{"formula": "orthorhombic Zn2CdSSe2", "sg": "Imm2, orthorhombic", "xc": "PBEsol", "heat of formation [eV atom⁻¹]": -0.7}
{"formula": "rhombohedral FeMnLa2O6", "sg": "R-3, rhombohedral", "xc": "HSE06", "largest atomic spin magnetic moment [μB]": 3.507}
{"formula": "tetragonal AlGaInBAs4", "sg": "I-4, tetragonal", "xc": "SCAN", "atomic volume [Å³/atom]": 21}
{"formula": "monoclinic GaLi5O4", "sg": "P2/m, monoclinic", "xc": "G0W0+BSE", "lowest direct exciton binding energy [eV]": 0.819, "lowest optically allowed excitonic transition energy [eV]": 5.726, "BSE refractive index at 589 nm": 1.810}